Simulation summary

| formula | space group | functional | remark | result |
|---|---|---|---|---|
| Au2LaO4Sc | No. 12 | r²SCAN | - | formation energy per atom -2.39 eV/atom |
| Fe2Mg4Rh8TaZr | No. 139 | PBEsol | - | maximum spin magnetic moment on a single atom 3.177 μB |
| BaCuFSe | No. 129 | PBEsol | doubtful | orientationally averaged effective hole mass (harmonic average) 0.649 m_e |
| O6Sc3Y | No. 148 | r²SCAN | - | a 5.556 angstrom; unit cell dimension c 14.85 angstrom; ρ 4.012 g/cc; average nearest-neighbor distance ⟨dNN⟩ 2.087 angstrom |
| Cs2SiZn | No. 63 | LDA | - | orientationally averaged effective hole mass (harmonic average) 0.701 m_e |
| Be2S7Zn5 | No. 160 | r²SCAN | - | calculated energy band gap 3.12 eV |
| BaCu2O2 | No. 141 | PBEsol | - | formation energy per atom -1.36 eV/atom |
| Fe6CoNi5 | P2/m | LDA | - | density of states N(E) averaged over approximately EF ± 0.4 eV 1.027 states/eV per atom; spin polarisation of the electronic states near the Fermi level -15.12 %; maximum spin magnetic moment on a single atom 2.473 μB |